Simulation summary

We ran LDA on Ca2SnTe3 (Immm) (uniaxial strain ε = +1% along [010]) and found that its theoretical band gap is 1.1 eV.
When TiRhCuSi2 (I-4m2) (same cell size and shape as ZrRhCuSi2) is calculated with HSE12, the theoretical band gap is 0.0 eV.
We ran HSE06 on Na2LiTaS4 (P-42m) (-2% uniaxial strain along [100]) and found that its theoretical band gap is 4.2 eV.
We ran r2SCAN on Cu2SiS2Se (Imm2) and found that its theoretical band gap is 0.5 eV.
We ran LDA on 4H-carborundum (P6_3mc) (-0.5% (11-20) biaxial strain) and found that its theoretical band gap is 2.1 eV. In the lab, unstrained SiC (4H, P63mc) shows a band gap of 3.26 eV (300 K).
When Cs2TaOBrCl4 (I4mm) is calculated with r2SCAN0, the theoretical band gap is 4.5 eV.
When ordered Mg0.5Zn0.5S (R3m) (-3% (0001) biaxial strain) is calculated with DSH, the theoretical band gap is 4.5 eV.
When Cu2MgGeS2Te2 (Fmm2) is calculated with HSE06, the theoretical band gap is 1.1 eV.